| formula | symmetry | theory | mean distance from B to its 4 nearest neighbours [Å] | mean distance from Ga to its 4 nearest neighbours [Å] |
|---|---|---|---|---|
| Ga3BP4 | Cm | DFT (r2SCAN) | 2.105 | 2.327 |